Simulation summary

| Crystal | Case | Theory | Remark | Quadrupole coupling C_Q of ¹⁷O [MHz] | Field-gradient asymmetry η |
|---|---|---|---|---|---|
| a-InGaZnO4 obtained at a quenching rate of 3 K ps⁻¹ | O atom (bonded to 3 Ga; 2.77 Å from the defect) at an O vacancy (charge 0; the missing O was bonded to 2 Ga and 2 Zn; nearest metals Ga at 1.5 Å, Zn at 1.8 Å, Zn at 1.9 Å, Ga at 2.4 Å and Zn at 3.5 Å) | r2SCAN | such values missed their lab check; a learned potential made the glass | 6.33 | 0.09 |